First-principles data

Crystal, Case, Method, Remark, XPS chemical shift of Zr 3d5/2 from the substrate component [eV]
hydroxyl-covered monoclinic ZrO2(-111) with a bridging OH density of 4.5 × 10¹⁴ cm⁻², "surface Zr atom (bonded to 6 O, and to O of the adsorbate; 1.3 Å below the adsorbate-free surface's top heavy atom) beside intact adsorbed MeSO3H, θ = 0.75 nm⁻²", HSE06 ΔSCF on r²SCAN+rVV10 geometries, "its lab check passed, but had no case like this; at best metastable, as a reacted form is lower; a bond of the surface opens; less sure for a transition metal in a compound", 0.42